Q: What does r2SCAN+rVV10 give for the reaction O-H* + Hf(NEtMe)4 → O-Hf(NEtMe)3* + HNEtMe (first ligand exchange) on hydroxylated m-ZrO2(-111), OH_br density = 4.5 nm⁻² (br = bridging) (1.33 nm² cell) (remark: not checked against measurements)?
A: The adsorption energy of the reactant before it reacts (negative values mean binding) is -2.21 eV, the ΔE_rxn from the separated reactants to the separated products is -2.40 eV, the energy change from the separated reactants to the separated products, at the energetically preferred site found is -3.13 eV, the E(adsorbed products) − E(separated reactants), before desorption is -2.92 eV and the desorption energy of the volatile product is 0.52 eV.

Task: estimate the a collision-limit estimate on CCSD(T)//PBE0-D3(BJ) result for the gas-phase reaction CoCl2(thf) → CoCl2 + THF (thf: tetrahydrofuran) (remark: not checked against measurements).
Answer: upper limit of log10 k∞ (k∞ in s⁻¹) at 200 °C 6.0, upper limit of log10 k∞ (k∞ in s⁻¹) at 300 °C 7.9 and upper limit of log10 k∞ (k∞ in s⁻¹) at 400 °C 9.3

Task: estimate the r2SCAN+rVV10 result for one NH3 molecule in amorphous SiO2 with one OH group to six Si (modelled as Si36O75H6) (at one cell's bottleneck, in a ring of 11 Si and 11 O atoms, centred 2.04 Å from the nearest atom of the undisturbed glass, closest contact H to O 2.18 Å, at the transition state) (remark: the glass is a bond-switching model; one of the path's saddles is unconfirmed, so the barrier may be too low; a lower path may be missing).
Answer: 7th highest harmonic eigenfrequency of the guest with the glass immobilised 350 cm⁻¹, 8th highest harmonic eigenfrequency of the guest with the glass immobilised 260 cm⁻¹, 9th highest harmonic eigenfrequency of the guest with the glass immobilised 170 cm⁻¹ and 10th highest harmonic eigenfrequency of the guest with the glass immobilised 130 cm⁻¹

Task: estimate the ωB97M(2)//PBE0-D3(BJ) result for the gas-phase reaction AsH2(NEt2) → AsH + HNEt2 (remark: not checked against measurements).
Answer: molar enthalpy of reaction, Δ_rH_m, at 298 K 125.0 kJ/mol

Q: What does scalar-relativistic Hartree-Fock give for an isolated system of one neutral selenium atom and one neutral thallium atom (lowest electronic state found, relative to the separate atoms) (remark: not checked against measurements)?
A: The E_int at R = 0.8 Å is 617.9 eV, the E_int at R = 0.9 Å is 380.7 eV and the E_int at R = 1 Å is 236.8 eV.

Q: What does scalar-relativistic PBE0 give for an isolated system of one neutral cesium atom and one neutral tantalum atom (lowest electronic state found, relative to the separate atoms) (remark: not checked against measurements; lacks spin-orbit coupling, which matters here)?
A: The E_int at R = 1.2 Å is 139.1 eV, the E_int at R = 1.3 Å is 94.71 eV, the E_int at R = 1.4 Å is 64.17 eV, the E_int at R = 1.5 Å is 43.24 eV, the E_int at R = 1.6 Å is 29.15 eV and the E_int at R = 1.8 Å is 13.05 eV.

Q: What does DFT-PBEsol give for an O vacancy in a Ti3AlC(001)/monoclinic HfO2(001)/Ti3AlC(001) stack (2.0 Å from the electrode's outer plane at interface 2, at a site bonded to 1 Al + 2 Hf, 7.5×10¹³ per cm²) (remark: one site in one model)?
A: The ΔN_Bader of the electrode due to the defect (positive for electrons gained) is 0.60.

Task: estimate the DFT-PBEsol result for the band of the antisymmetric deformation of CH3 bonded to O (4 modes per cell) at the reacting site after the step O-H* + Si(nPr)(OMe)3 → O-Si(nPr)(OMe)2* + MeOH on amorphous SiO2 with a surface OH density of 4.1 nm⁻² (1.5 nm² cell) (remark: not checked against measurements; one small patch, and a learned potential made the glass; the product may have lower forms; rough, from few k-points).
Answer: absolute IR intensity A per cell (E ∥ surface, both directions summed) 25 km/mol

Task: estimate the LAK result for H_i in an amorphous-HfO2 stack bounded by W(110) electrodes, with 6.2 more O atoms per nm² (7.9 Å from the electrode's outer plane at interface 1, in the amorphous HfO2, 8.8×10¹³ per cm²) (remark: one site in one model; includes a wider rearrangement of the stack; only one void was searched; not checked against measurements).
Answer: E_f at the electrode's E_F (H2 molecule reference) -0.36 eV

Q: What does ωB97M-V//ωB97X-D3(BJ) give for the gas-phase dissociative electron attachment e⁻ + Zn(O2CH)2 → Zn(O2CH)⁻ (rearranged) + O2CH (remark: not checked against measurements)?
A: The reaction threshold energy from thermochemistry at 0 K is 2.58 eV.

Task: estimate the r2SCAN+rVV10//PBE0-D3(BJ) result for the gas-phase reaction cyclo[CH2CH2CH2CHCH] → cyclo[CH2CHCH2CHCH] + H (remark: not checked against measurements).
Answer: 298 K enthalpy of reaction 377.1 kJ/mol

Q: What does hybrid DFT (HSE06) give for N-doped amorphous In-Ga-O (one N_O, In:Ga = 1:1) (mean over 3 sites with 2 In + 1 Ga around the replaced O) (remark: a learned potential made the glass; not checked against measurements, and a related check on crystals missed; the RPA puts such levels lower in energy)?
A: The (+1/-1) defect level below the bottom of the conduction band is 0.91 eV.

Task: estimate the harmonic transition-state theory on optB88-vdW//rev-vdW-DF2 result for the decomposition of surface-bound CHCCHCHCHO to surface-bound CHCCHCHCO and hydrogen adatom on Mo(110) (remark: the same calculation in rev-vdW-DF2 missed its lab check on barriers).
Answer: base-10 logarithm of the forward reaction rate constant in s⁻¹ at 200 °C 11.1, base-10 logarithm of the forward reaction rate constant in s⁻¹ at 300 °C 11.5, base-10 logarithm of the forward reaction rate constant in s⁻¹ at 400 °C 11.8, log10(k_rev/s⁻¹) at 300 °C, per site at unit coverages 5.1 and log10 γ at 300 °C, γ = reaction probability per gas-surface collision 0.0

Task: estimate the RPBE-D3(0) on r2SCAN+rVV10 geometries result for one HF molecule on free-standing monolayer 1H-MoS2 with one S vacancy in the upper face (remark: r2SCAN+rVV10 missed its lab check on the few such cases measured).
Answer: adsorption energy (in its physisorption well on the upper side, negative if bound) -0.239 eV

Task: estimate the HSE06-D3(BJ)//r2SCAN+rVV10 with a CCSD(T) cluster correction result for the reaction Cl* + H* → HCl(g) (recombinative desorption) at the two atoms of one dimer (C-Cl and C-H) on otherwise H-covered diamond(001)-2×1 (1.01 nm² cell) (remark: not checked against measurements).
Answer: reaction energy including product desorption 3.09 eV

Task: estimate the transition-state theory on ωB97M-V//r2SCAN+rVV10 result for the reaction N-H* + RuCp2 → N-Ru(C5H5)* + CpH (RuCp2 = bis(cyclopentadienyl)ruthenium) on β-Si3N4(0001) with 6.0 OH and 6.0 NH per nm² (1.50 nm² cell, gas at 10 Pa) (remark: r2SCAN+rVV10 missed its lab check on sticking probabilities; a higher saddle may lie on the way; a lower path may exist; a structure isn't fully relaxed; the slab has a lower form; with estimated vibrations).
Answer: log10 of the net turnover frequency in s⁻¹ at 150 °C, neglecting competing reactions -25.9, log10 of the net turnover frequency in s⁻¹ at 250 °C, neglecting competing reactions -21.0, log10 of the net turnover frequency in s⁻¹ at 350 °C, neglecting competing reactions -17.6 and log10 of the net turnover frequency in s⁻¹ at 450 °C, neglecting competing reactions -15.2

Q: What does DFT (LDA) give for the polar Pca2₁ phase of ZrO2 with 6.25 cat.% Ge ((001) film at -3% biaxial strain, one quasi-random Zr30Ge2O64 cell, uniform polarization reversal with oxygen crossing the cation planes, through Pbcm) (remark: the same calculation in r2SCAN+rVV10 missed its lab check; real films switch at far lower fields)?
A: The E_c (intrinsic, max. path slope, forward) is 10.8 MV/cm and the theoretical intrinsic coercivity from the steepest slope of the polarization-reversal path, backward is 11.3 MV/cm.

Q: What does LC-ωPBE-D3(BJ)/SMD//B3LYP-D4 give for Si–O bond cleavage in Si(OH)3-OAs(OH)2 (a cluster model of As-doped oxide) by OH⁻ in aqueous solution (3 further explicit waters, etchant at 1 mol/L, associative path) (remark: this method missed its lab check; the change with temperature is unreliable)?
A: The log10 of the reaction rate per bond in 1/s from the Eyring equation at 80 °C with 1 M etchant is 7.0.

Task: estimate the BEEF-vdW on rescaled rev-vdW-DF2 geometries result for Al in place of one Ta atom in the top plane of the Ta(110) surface (remark: the same calculation in rev-vdW-DF2 missed its lab check on pure metals).
Answer: energy to replace one tantalum atom with aluminum using the elemental solids as reservoirs -0.84 eV and segregation energy E_seg with respect to the same type of site at a depth of 4.6 Å (negative if this site is favoured) -0.51 eV

Task: estimate the r2SCAN+rVV10 result for the reaction HfCp2Me2 → C12H15Hf* + H* (by C-H scission; HfCp2Me2 = bis(cyclopentadienyl)dimethylhafnium) on clean Pt(111) surface (1.07 nm² cell) (remark: this method missed its lab check on barriers; its electronic state is in doubt).
Answer: saddle-point energy relative to the isolated reactants -1.96 eV

Task: estimate the transition-state theory on rev-vdW-DF2//r2SCAN+rVV10 result for the reaction [C6H13S]* + MoO2Cl2 → Cl* + [C6H13S]MoO2Cl at a full inhibitor layer of hexanethiol (bound by HexSH + OH* → C6H13S* + H2O; 4.5 per nm²), less one molecule per cell, on a-Al2O3 (7.2 OH/nm²) (1.11 nm² cell, gas at 10 Pa) (remark: not checked against measurements; from a constrained structure, not a true saddle; one patch of a glass that a learned potential made; the products lie above the transition state; the separated products may be too high; the slab has a lower form; the top may be a constrained point on the way into the layer; with estimated vibrations).
Answer: log10 of the net turnover frequency in s⁻¹ at 250 °C, neglecting competing reactions -3.6, log10 of the net turnover frequency in s⁻¹ at 400 °C, neglecting competing reactions -2.9 and log10 of the net turnover frequency in s⁻¹ at 550 °C, neglecting competing reactions -2.4

Q: What does HSE06 ΔSCF on r2SCAN+rVV10 geometries give for a surface O atom (bonded to 5 Mg, and to In of the adsorbate; 0.2 Å above the adsorbate-free surface's top heavy atom) beside intact adsorbed InMe3 on clean MgO(100) (coverage 0.71 per nm²) (remark: its lab check passed, but had no case like this)?
A: The O 1s core ionization energy (relative to the vacuum level of the surface with no adsorbate, calibrated using one experimental peak) is 534.04 eV and the O 1s binding energy shift relative to the substrate peak is 0.35 eV.

Q: What does transition-state theory on r2SCAN+rVV10 give for the reaction Ru(tmm)(CO)3 → Ru(tmm)(CO)2* + CO (Ru(tmm)(CO)3 = tricarbonyl(trimethylenemethane)ruthenium) at a full inhibitor layer of bis(dimethylamino)dimethylsilane (bound by SiMe2(NMe2)2 + H* → SiC4H12N* + C2H7N; 1.4 per nm²), less one molecule per cell, on Cu2O(100) model of the Cu native oxide, with 5.6 bridging OH sites per nm² (1.43 nm² cell, gas at 10 Pa) (remark: not checked against measurements; with estimated vibrations)?
A: The E_A (Arrhenius) for volatile product desorption at 250 °C is 0.47 eV, the log₁₀ of the Arrhenius prefactor for desorption of the gaseous reaction product, in s⁻¹, at 250 °C is 15.8 and the log10 k_des (k_des in s⁻¹) for the gaseous product at 250 °C is 11.3.

Task: estimate the r2SCAN-D4//ωB97X-D3(BJ) result for the gas-phase dissociation CoCp(CO)(PH3) → Co(CO)(PH3) + Cp (remark: not checked against measurements).
Answer: BDE(0 K) 3.63 eV

Task: estimate the rev-vdW-DF2 result for an ordered monolayer of the amine C8H19N (R-NH2 → RNH2*, R = octyl) on bare Co(0001) (3.81 molecules per nm², 1 per cell) (remark: this kind of calculation missed its lab check; such tilts were far too large).
Answer: chain tilt with respect to the substrate normal 52 degrees

Task: estimate the r2SCAN-D4//ωB97X-D3(BJ) result for gaseous Ru(MeCp)(dmpd) (name: (2,4-dimethylpentadienyl)(methylcyclopentadienyl)ruthenium) (remark: not checked against measurements).
Answer: vertical ionization energy 6.90 eV and IE_ad 6.45 eV

Q: What does DFT (r2SCAN) give for a Si vacancy near the interface of SiO2 on the polar faces of 4H-SiC (6.4 Å into the 4H-SiC from interface 2, the C face, (000-1), of 4H-SiC against SiO2, at a site bonded to 4 C, Fermi level at the VBM of 4H-SiC, against Si) (remark: one site in one model; not checked against measurements)?
A: The formation energy, charge state -1 is 8.60 eV, the formation energy, charge state -2 is 10.60 eV, the formation energy, charge state -3 is 12.95 eV and the formation energy, charge state -4 is 15.77 eV.

Q: What does rev-vdW-DF2 give for TiO [P-62m]?
A: The maximum phonon frequency without LO-TO splitting is 600 cm⁻¹, the zero-point vibrational energy (ZPVE) is 0.073 eV per atom and the phonon entropy at 298 K per mole of formula units is 29.5 J/(mol K).

Q: What does rev-vdW-DF2//r2SCAN+rVV10 give for the reaction Hf* + 4 F* + 2 Ga(NMe2)3(g) → Hf vacancy + HfF2(NMe2)2(g) + 2 GaF(NMe2)2(g) at a top Hf atom (originally bonded to 6 F) on non-crystalline HfF4 (1.39 nm² cell) (remark: r2SCAN+rVV10 missed its lab check on which materials etch; one site of one small amorphous model)?
A: The ΔE_rxn per atom removed (overall reaction) is 3.00 eV.

Q: What does r2SCAN on r2SCAN+rVV10 geometries give for an N atom (bonded to 2 H and C, and to Hf of the surface; donating an H bond to O) of intact adsorbed aniline on bare monoclinic HfO2(-111) (coverage 0.76 per nm²)?
A: The Bader effective charge of nitrogen in the ground state is -1.29 e, the Bader charge on core-ionised N, counting the hole's positive charge is -1.28 e and the increase in the adsorbate's Bader electron population with the core hole (an overestimate of the charge transfer) is 0.17.

Task: estimate the transition-state theory on r2SCAN+rVV10 result for the reaction HfCpCl3 → Hf(C5H5)Cl2* + Cl* (HfCpCl3 = trichloro(cyclopentadienyl)hafnium) at a full inhibitor layer of acetylacetone (enol) (bound by Hacac → C5H7O2* + ½ H2; 2.5 per nm²), less one molecule per cell, on clean Ru(0001) surface (1.57 nm² cell, gas at 10 Pa) (remark: not checked against measurements; an unconfirmed saddle; the inhibitors move aside, over an unknown barrier; the product can fall back, so it assumes a further step that takes 1 s; with estimated vibrations).
Answer: log10 of the net turnover frequency in s⁻¹ at 150 °C, neglecting competing reactions 4.1, log10 of the net turnover frequency in s⁻¹ at 250 °C, neglecting competing reactions 3.6 and log10 of the net turnover frequency in s⁻¹ at 350 °C, neglecting competing reactions 0.9

Q: What does PBE0-D3(BJ)/SMD//B3LYP-D4 with no outer waters give for the displacement of 2 H2O from [Mg(H2O)6]²⁺(aq) by C5H7O2⁻(aq) to form [Mg(C5H7O2)(H2O)4]⁺(aq) (ligand, in any protonation state: acetylacetonate) (remark: the same calculation in ωB97M-V/SMD missed its lab check; the method's mean absolute error on like measurements is 8.8 log units)?
A: The log10 K_assoc at T = 25 °C is 12.3.